[v2-sregTM] mitrofanovite Pt3Te4 (#166), Pt-site Lu (next to 6 Te), 1 out of 21: density of states N(E) averaged over approximately E_F ± 0.4 eV = 0.387 states/eV per atom
[DFT-PBEsol] intermetallic Ti3Sn (#221), Ti-site Sc, 4.17% Sc substitution: density of states N(E) averaged over approximately E_F ± 0.4 eV = 1.436 states/eV per atom
[DFT (LDA)] D019 WIr3 (P63/mmc), Mn substituting for W, 25% Mn: density of states N(E) averaged over approximately E_F ± 0.4 eV = 0.672 states/eV per atom, spin polarization near the Fermi level = 24.57 %, net spin magnetisation per cell = 2.574 μ_B, maximum site-projected spin moment = 2.419 μ_B
[r2SCAN+rVV10] molybdenum vanadium platinum selenide (MoVPt2Se8) (#3), neutral Pt vacancy (site 1 of 2), supercell of 24 atoms (remark: doubtful: the average over energy may be far from the value at the Fermi level itself, and can even change the other way): density of states N(E) averaged over approximately E_F ± 0.4 eV = 0.284 states/eV per atom
[DFT-HSE06] zirconium niobium iron phosphide (ZrNbFe2P2) (#31): density of states N(E) averaged over approximately E_F ± 0.4 eV = 0.381 states/eV per atom, excess enthalpy over a mechanical mixture of Pnma ZrFeP and Pnma NbFeP = 6.539 meV atom⁻¹
[DFT-r2SCAN] intermetallic Sr8MgIn2 (#71): density of states N(E) averaged over approximately E_F ± 0.4 eV = 0.801 states/eV per atom
[DFT-HSE06] intermetallic Zr3NbCu2 (#123), Nb-site W, 1 out of 4: density of states N(E) averaged over approximately E_F ± 0.4 eV = 0.918 states/eV per atom
[DFT-HSE06] intermetallic Ca3Cu4 (#148), neutral N in an interstitial position, supercell of 28 atoms: density of states N(E) averaged over approximately E_F ± 0.4 eV = 0.350 states/eV per atom
[HISS] intermetallic NbCo4Ni (#216), neutral Nb antisite on the Co site, supercell of 24 atoms: density of states N(E) averaged over approximately E_F ± 0.4 eV = 0.316 states/eV per atom, spin polarization near the Fermi level = -16.26 %, net spin magnetisation per cell = 22.68 μ_B, maximum site-projected spin moment = 1.958 μ_B
[optB88-vdW] hafnium niobium aluminum carbide (Hf4Nb2Al3C3) (#15): density of states N(E) averaged over approximately E_F ± 0.4 eV = 0.358 states/eV per atom
[DFT-PBEsol] BaNi3 (P63/mmc), Sr substituting for Ba, 1 in 8: density of states N(E) averaged over approximately E_F ± 0.4 eV = 1.177 states/eV per atom
[revTPSS] intermetallic Pd7Sn (#225), Sn-site Pb, 1 out of 4: density of states N(E) averaged over approximately E_F ± 0.4 eV = 1.137 states/eV per atom